{"formula": "(1 1 0)-oriented Au7Pt surface", "sg": "Fm-3m", "xc": "r2SCAN meta-GGA", "workfunction [eV]": 5.14}
{"formula": "(1 1 2)-oriented Co4Fe3Ge surface", "sg": "P4/mmm", "xc": "r2SCAN meta-GGA", "workfunction [eV]": 4.80}
{"formula": "(1 1 0)-oriented Co2Y3Ge7 surface", "sg": "Cmmm", "case": "without spin polarization", "xc": "r2SCAN meta-GGA", "workfunction [eV]": 4.22}
{"formula": "IrPtB", "sg": "Fdd2", "case": "(100) surface", "xc": "r2SCAN meta-GGA", "workfunction [eV]": 5.35}
{"formula": "(1 5 0)-oriented Sn4NiEr surface", "sg": "Cmmm", "case": "without spin polarization", "xc": "r2SCAN meta-GGA", "workfunction [eV]": 4.32}
{"formula": "Zr3Cd2O", "sg": "P4132", "case": "(110) surface", "xc": "r2SCAN+rVV10", "workfunction [eV]": 3.87}
{"formula": "(2 1 1)-oriented Be4Ru surface", "sg": "I4/m", "xc": "r2SCAN meta-GGA", "workfunction [eV]": 4.23}
{"formula": "NiAs-type MnSb", "sg": "P63/mmc", "case": "(11-24) surface", "xc": "r2SCAN meta-GGA", "workfunction [eV]": 4.37}
{"formula": "(3 1 1)-oriented cubic Laves phase Pd2Ca surface", "xc": "r2SCAN meta-GGA", "workfunction [eV]": 3.54}
{"formula": "(2 0 -1)-oriented Al7Ag4Ca3 surface", "sg": "C2/m", "xc": "r2SCAN meta-GGA", "workfunction [eV]": 4.02}
{"formula": "(21-30)-oriented Ta2CaN3 surface", "sg": "P63/mcm", "xc": "r2SCAN meta-GGA", "workfunction [eV]": 2.89}
{"formula": "(1 0 0)-oriented La2SbS5 surface", "sg": "Pbam", "xc": "r2SCAN meta-GGA", "workfunction [eV]": 5.39}